DFT results

Within PBEsol, Sn2SbAs [P4/mmm] (remark: doubtful: the cell and its end members may not have kept one structure) is found to have an energy relative to the composition-weighted average of SnAs and SnSb in their Fm-3m forms of 40.11 meV atom⁻¹.